Calculated properties

We ran r2SCAN on Zn2SrF6 [C2/m] (+2.4% biaxial strain in the (001) plane) and found that its total energy per atom referenced to zero strain is 4.540 meV/atom and its mean in-plane stress σ∥ (positive = tensile) is 2.020 GPa.
We ran Tersoff (force field) on β-BeO (+2.4% biaxial strain in the (001) plane, other dimensions held) and found that its total energy per atom referenced to zero strain is 13.62 meV/atom and its mean in-plane stress σ∥ (positive = tensile) is 10.48 GPa.
When cubic Na3Sb (-1% uniaxial strain along [001]) is calculated with PBEsol, the total energy per atom referenced to zero strain is 0.099 meV/atom and the tension-positive uniaxial stress is -0.098 GPa.
We ran MACE-MPA-0 (machine-learned potential) on Zn2Cd3S4Se [R3m] (-1% uniaxial strain along [11-20]) and found that its total energy per atom referenced to zero strain is 0.389 meV/atom and its tension-positive uniaxial stress is -0.511 GPa.
We ran Tersoff (force field) on GeSi2 [P3m1] (+2.4% uniaxial strain along [0001]) and found that its total energy per atom referenced to zero strain is 6.043 meV/atom and its tension-positive uniaxial stress is 3.855 GPa.
When AlIrTaLi [F-43m] (+4.5% biaxial strain in the (001) plane, other dimensions held) is calculated with PET-MAD-S 1.6 (machine-learned potential), the total energy per atom referenced to zero strain is 66.23 meV/atom and the mean in-plane stress σ∥ (positive = tensile) is 14.83 GPa.
When antiperovskite SnCa3O [Pm-3m] (-4.5% uniaxial strain along [111], other dimensions held) is calculated with GAM, the total energy per atom referenced to zero strain is 19.16 meV/atom and the tension-positive uniaxial stress is -5.759 GPa.
When Sc4Se3STe2 [C2] (+2% biaxial strain in the (010) plane, other dimensions held) is calculated with r2SCAN, the total energy per atom referenced to zero strain is 9.154 meV/atom and the mean in-plane stress σ∥ (positive = tensile) is 2.636 GPa.
When KSbS2 [C2/c] (-0.75% uniaxial strain along [010]) is calculated with r2SCAN, the total energy per atom referenced to zero strain is 0.069 meV/atom and the tension-positive uniaxial stress is -0.104 GPa.
We ran PBEsol on Sr2SiF8 [C2/m] (+1% uniaxial strain along [001]) and found that its total energy per atom referenced to zero strain is 0.475 meV/atom and its tension-positive uniaxial stress is 1.071 GPa.
We ran vdW-DF3-opt1 on AlB3N4 [P-4m2] (-1.5% uniaxial strain along [110]) and found that its total energy per atom referenced to zero strain is 2.300 meV/atom and its tension-positive uniaxial stress is -6.887 GPa.
We ran LDA on Na2TlNbO4 [I-42m] (-3% biaxial strain in the (001) plane, other dimensions held) and found that its total energy per atom referenced to zero strain is 14.30 meV/atom and its mean in-plane stress σ∥ (positive = tensile) is -5.366 GPa.
We ran PBEsol on In2LaRbCl6 [R3] (+1.6% biaxial strain in the (10-10) plane) and found that its total energy per atom referenced to zero strain is 0.453 meV/atom and its mean in-plane stress σ∥ (positive = tensile) is 0.132 GPa.
We ran LDA on Sr2SeH2 [I4/mmm] (+2.25% shear strain between [110] and [001]) and found that its total energy per atom referenced to zero strain is 0.638 meV/atom and its shear stress τ is 0.485 GPa.
When γ-GaSe (+3% shear strain between [11-20] and [1-100]) is calculated with SCAN+rVV10, the total energy per atom referenced to zero strain is 2.812 meV/atom and the shear stress τ is 1.188 GPa.
When ZrHfGe2O8 [I-4m2] (+1.5% biaxial strain in the (100) plane) is calculated with PET-OMat-S (machine-learned potential), the total energy per atom referenced to zero strain is 7.188 meV/atom and the mean in-plane stress σ∥ (positive = tensile) is 6.216 GPa.
We ran PBEsol on Al2Ga2BP5 [R3m] (+1.5% biaxial strain in the (10-10) plane, other dimensions held) and found that its total energy per atom referenced to zero strain is 5.902 meV/atom and its mean in-plane stress σ∥ (positive = tensile) is 3.289 GPa.
When ordered Mg0.5Zn0.5Se [R3m] (+1.5% biaxial strain in the (0001) plane) is calculated with PET-OMat-S (machine-learned potential), the total energy per atom referenced to zero strain is 3.315 meV/atom and the mean in-plane stress σ∥ (positive = tensile) is 1.374 GPa.
We ran r2SCAN on rhombohedral TiBaO3 (+0.8% biaxial strain in the (11-20) plane) and found that its total energy per atom referenced to zero strain is 1.315 meV/atom and its mean in-plane stress σ∥ (positive = tensile) is 1.988 GPa.
We ran r2SCAN on Cs2PtCl2Br2 [Pmm2] (-3% biaxial strain in the (001) plane) and found that its total energy per atom referenced to zero strain is 5.616 meV/atom and its mean in-plane stress σ∥ (positive = tensile) is -0.787 GPa.
When PdTiGe [F-43m] (+1.5% biaxial strain in the (110) plane) is calculated with r2SCAN, the total energy per atom referenced to zero strain is 5.614 meV/atom and the mean in-plane stress σ∥ (positive = tensile) is 3.502 GPa.
We ran r2SCAN on ZnMg5O6 [R32] (+1% biaxial strain in the (0001) plane) and found that its total energy per atom referenced to zero strain is 1.646 meV/atom and its mean in-plane stress σ∥ (positive = tensile) is 2.529 GPa.
When ceria (CeO2) (+0.75% uniaxial strain along [001]) is calculated with PET-OMat-S+D3(BJ) (machine-learned potential), the total energy per atom referenced to zero strain is 0.695 meV/atom and the tension-positive uniaxial stress is 2.228 GPa.
We ran PBEsol+D3 on 4H-SnS2 [P63mc] (+1.8% shear strain between [0001] and [1-100]) and found that its total energy per atom referenced to zero strain is 0.294 meV/atom and its shear stress τ is 0.230 GPa.